RPBE//rev-vdW-DF2 predicts that cleavage of oxygen from surface-bound CH3O, with CH3 and O both staying adsorbed, on Mo3Si(110) terminated by silicon (remark: not checked against measurements) has a reaction energy (each species adsorbed separately) of -0.57 eV.
optB88-vdW//r²SCAN+rVV10 gives the reaction WF6 → WF5* + F* on bare Mo(110) (1.12 nm² cell) (remark: not checked against measurements) a reaction energy (from the separated reactants to the adsorbed products) of -2.62 eV.
optB88-vdW//r²SCAN+rVV10 gives the reaction APTES → C9H22NO3Si* + H* (by N-H scission, opening one of the surface's Si-O bonds; APTES = (3-aminopropyl)triethoxysilane) on amorphous SiO2 with 4.1 OH per nm² (1.45 nm² cell) (remark: not checked against measurements; one patch of a glass that a learned potential made; the slab has a lower form) a reaction energy (from the separated reactants to the adsorbed products) of -1.49 eV.
RPBE//rev-vdW-DF2 gives Si2H6* decomposition to 2 SiH3* on the acetylacetonate-covered Ir(111) surface (1.9 ligands/nm²) (1.61 nm² cell, acac: acetylacetonate) (remark: not checked against measurements; an adsorbed state may be short-lived; only a state on top of the layer, and a chemisorbed one may have been missed; it may split as it lands; a bond is so stretched that an adsorbate may be little more than its pieces) a reaction energy (each species adsorbed separately) of -2.78 eV.
rev-vdW-DF2//r²SCAN+rVV10 gives the reaction Br* + H* → HBr(g) (recombinative desorption) at an atom of a step's edge and a top atom bonded to it (Si-Br and C-H) on 4H-polytype SiC, (000-1) surface with bilayer steps, remaining dangling bonds terminated by H (slab model with a 2.62 nm² lateral cell) (remark: not checked against measurements) a reaction energy (to the separated products) of 3.71 eV, a reaction energy (to the adsorbed products, before desorption) of 3.36 eV and a desorption energy of the gaseous product of 0.35 eV.
RPBE//rev-vdW-DF2 gives the dissociation of adsorbed O2 into 2 O adatoms on Ru(0001) at a Cp coverage of 1.3 nm⁻² (slab area 1.59 × 10⁻¹⁴ cm² per cell) (remark: not checked against measurements; an adsorbed state may be short-lived; it may split as it lands) a reaction energy (each species adsorbed separately) of -3.44 eV.
RPBE//rev-vdW-DF2 predicts that the dissociation of adsorbed SiH2Cl2 to adsorbed SiH2Cl and Cl on Sc/Si-terminated ScSi(010) (unit cell with c < a < b) (remark: not checked against measurements; the program warned about an electronic state) has a reaction energy (each species adsorbed separately) of -0.85 eV.
r²SCAN on r²SCAN+rVV10 geometries predicts that the reaction P-O + H2O → P-OH + H-O of one molecule with one P-O bond in amorphous Si28B6P4O75 (BPSG, 3 B : 2 P : 14 Si) (for cleavage of an individual 1.57 Å P–O bond chosen for a low-lying transition state, target P bearing 4 O, departing O shared by 1 P and 1 Si, bridging angle 128°) (remark: the same calculation in r2SCAN+rVV10 missed its lab check on reaction energies; the glass is a bond-switching model) has a reaction energy (from the free gas and the empty glass, negative if favourable) of -0.11 eV.
r²SCAN+rVV10 gives the reaction O-H* + RuO4 → O* and (RuO4·H)* on model ruthenium native oxide, disordered RuO2 on Ru(0001), OH density 3.8 per nm² (1.57 nm² of surface per supercell) (remark: not checked against measurements; one patch of a glass that a learned potential made; other bonds change too) a reaction energy (from the separated reactants to the adsorbed products) of -1.66 eV.
RPBE//rev-vdW-DF2 predicts that CH3N(CH2)NH2* + O* -> CH3N(CH)NH2* + OH* on W (110) (remark: not checked against measurements) has a reaction energy (each species adsorbed separately) of 0.59 eV.
HSE06-D3(BJ)//r²SCAN+rVV10 with a CCSD(T) cluster correction predicts that the reaction SiH2CH3* + H* → SiH2* + CH4(g) (elimination from an adsorbed fragment; the group's CH3 leaves with the other site's H) at two bonded surface atoms (Ge-SiH2CH3 and Ge-H) on otherwise H-covered Si(110) (1.25 nm² cell) (remark: not checked against measurements; the path's product lies well above the lowest) has a reaction energy (to the separated products) of 2.10 eV, a reaction energy (to the adsorbed products, before desorption) of 1.96 eV and a desorption energy of the gaseous product of 0.14 eV.
r²SCAN+rVV10//rev-vdW-DF2 predicts that dissociation of adsorbed PH3 into adsorbed PH2 and an adsorbed H atom on Si-terminated MnP-type RhSi(011) (axes b < a < c) (remark: not checked against measurements) has a reaction energy (each species adsorbed separately) of -0.36 eV.
r²SCAN+rVV10//rev-vdW-DF2 gives the reaction Al(Me-amd)I* → Al(Me-amd)* + I* on Al/Sc-terminated Al3Sc(111) (Me-amd: N,N'-dimethylacetamidinate) (remark: this method puts whole depositions too far uphill) a reaction energy (each species adsorbed separately) of -0.04 eV.
rev-vdW-DF2 predicts that the reaction Ta((CH3)3CN)(NH3)* → Ta((CH3)3CNH)(NH2)* on N-terminated ε-TaN(10-11) (remark: this method puts whole depositions too far uphill) has a reaction energy (each species adsorbed separately) of -0.58 eV.
ωB97M-V//r²SCAN+rVV10 gives the reaction O-H* + MoO2Br2 → O-MoO2Br* + HBr on native oxide of molybdenum, modeled as amorphous MoO3 with 4.1 OH per nm² (1.46 nm² of surface per supercell) (remark: not checked against measurements; one patch of a glass that a learned potential made) a reaction energy (from the separated reactants to the separated products) of 0.00 eV.
rev-vdW-DF2 gives the reaction Ir(Me-amd)(CO)* → Ir(CO)* + Me-amd* on Si-terminated IrSi(011) (axes b < a < c) (Me-amd: N,N'-dimethylacetamidinate) (remark: this method puts whole depositions too far uphill) a reaction energy (each species adsorbed separately) of -0.07 eV.
r²SCAN+rVV10//rev-vdW-DF2 gives the reaction Mo(C6H6)2* → Mo(cyclo[CCHCHCHCHCH])(C6H6)* + H* on Si-terminated tetragonal MoSi2(112) (remark: this method puts whole depositions too far uphill) a reaction energy (each species adsorbed separately) of -2.23 eV.
optB88-vdW//r²SCAN+rVV10 gives the reaction [C2H3O2]* + MoF6 → F* + [C2H3O2]MoF5 at a full inhibitor layer of acetic acid (bound by AcOH + NH2* → C2H3O2* + NH3; 4.3 per nm²), less one molecule per cell, on amorphous Si3N4, surface groups: 4.3 NH2/nm² + 4.3 NH/nm² (1.16 nm² of surface per supercell) (remark: not checked against measurements; its edge-sharing tetrahedra may be unusually reactive; one patch of a glass that a learned potential made; the by-product is still bonded; the slab has a lower form) a reaction energy (from the separated reactants to an intermediate that still holds the by-product) of 0.13 eV.
optB88-vdW//rev-vdW-DF2 gives CH3C(CH)(CH3)NH2(a) → CH3C(C)(CH3)NH2(a) + H(a) on the Rh(111) facet (remark: not checked against measurements) a reaction energy (each species adsorbed separately) of -0.20 eV.
r²SCAN+rVV10//rev-vdW-DF2 predicts that the reaction Ti(CH3CH(CH3)O)* → Ti(CH3C(CH3)O)* + H* on Si-terminated C54-TiSi2(111) (remark: this method puts whole depositions too far uphill) has a reaction energy (each species adsorbed separately) of 0.57 eV.
optB88-vdW//r²SCAN+rVV10 gives the reaction [C4H9N]H* + HfCp(NMe2)3 → [C4H9N]Hf(C5H5)(NMe2)2* + HNMe2 (HfCp(NMe2)3 = (cyclopentadienyl)tris(dimethylamido)hafnium) at a full inhibitor layer of butylamine (bound by BuNH2 + OH* → C4H10N* + H2O; 4.2 per nm²) on a-HfO2 with a surface OH coverage of 6.7 per nm² (1.19 nm² of surface per supercell) (remark: not checked against measurements; one patch of a glass that a learned potential made) a reaction energy (from the separated reactants to the adsorbed products) of 1.20 eV and a reaction energy (from the separated reactants to the separated products) of 0.81 eV.
RPBE//rev-vdW-DF2 gives the surface reaction CH3OH_ads → CH3_ads + OH_ads on tetragonal WSi2(112), Si termination (remark: not checked against measurements) a reaction energy (each species adsorbed separately) of -2.39 eV.
rev-vdW-DF2 predicts that the reaction iPr-amd* → CH3CH(CH3)NCCH3* + CH3CH(CH3)N* on Si-terminated CoSi2(111) (iPr-amd: N,N'-diisopropylacetamidinate) (remark: not checked against measurements) has a reaction energy (each species adsorbed separately) of -0.03 eV.
optB88-vdW//rev-vdW-DF2 predicts that the reaction Ni(CH2CHCH)(Cp)* → Ni(Cp)* + CH2CHCH* on Ni(111) (remark: this method puts whole depositions too far uphill) has a reaction energy (each species adsorbed separately) of 0.08 eV.
HSE06-D3(BJ)//r²SCAN+rVV10 predicts that the etch step *AlF3 + HCl(g) → *AlF3-Cl + H (on 1 O) (HCl splitting its H-Cl bond) on fluorinated α-Al2O3(1-102), with 8.2 terminal F and 8.2 bridging F per nm² (1.22 nm² cell) (remark: not checked against measurements; a surface atom is also pulled from its site; other bonds change too; the product isn't quite the equation's; the surface is metastable, as it has a lower form) has a reaction energy (from the separated reactants to the product) of -1.16 eV.
r²SCAN+rVV10//rev-vdW-DF2 gives the reaction Ti(CH3CH(CH3)O)2* → Ti(CH3CH(CH3)O)(CH3C(CH3)O)* + H* on N/Ti-terminated TiN(100) (remark: this method puts whole depositions too far uphill) a reaction energy (each species adsorbed separately) of 0.94 eV.
r²SCAN+rVV10 gives the etch step F2(g) → F (on a further H) + F (on a further Si), with the surface's Si-H parted, which frees HF (the first reaction of F2 near the Si-H end group's bond of (*Si)3SiH) on Si(111), with one H on each top Si atom (1.15 nm² cell) (remark: not checked against measurements) a reaction energy (from the separated reactants to the product) of -6.79 eV.
RPBE//rev-vdW-DF2 gives the reaction CH3N(CH3)CH2CHN(CH3)CH3* → CH3N(CH3)CH2CN(CH3)CH3* + H* on Co(0001) (remark: not checked against measurements) a reaction energy (each species adsorbed separately) of -0.09 eV.
r²SCAN+rVV10//rev-vdW-DF2 gives the reaction TaF5* + AlI3* → AlFI3* + TaF4* on Al-terminated Al3Ta(110) (remark: this method puts whole depositions too far uphill; an adsorbate has partly split) a reaction energy (each species adsorbed separately) of 0.46 eV.
r²SCAN+rVV10//rev-vdW-DF2 predicts that the reaction Al(N(CH3)2)2* + TiCpCl3* → Al(N(CH3)2)2Cl* + TiCpCl2* on Al-terminated γ-TiAl(110) (remark: this method puts whole depositions too far uphill; the energy of spin polarization is rev-vdW-DF2's; the slab's lower magnetic state isn't used) has a reaction energy (each species adsorbed separately) of -1.31 eV.
optB88-vdW//rev-vdW-DF2 gives the dissociation step *Al(CH3)F2 → *AlF2 + *CH3 on the (110) facet of CoAl terminated by both Al and Co (remark: this method puts whole depositions too far uphill) a reaction energy (each species adsorbed separately) of -0.11 eV.
PBE0-D3(BJ) on r²SCAN+rVV10 geometries predicts that the reaction P-O + H2 → P-H + H-O of one molecule with one P-O bond in phosphosilicate glass with one P to eight Si (modelled as Si32P4O74) (at one 1.55 Å bond picked as typical, with the attacked P bonded to 4 O, and the leaving O to 1 P and 1 Si at an angle of 145° to the bond) (remark: the same calculation in r2SCAN+rVV10 missed its lab check on reaction energies; the glass is a bond-switching model) has a reaction energy (from the free gas and the empty glass, negative if favourable) of 0.39 eV.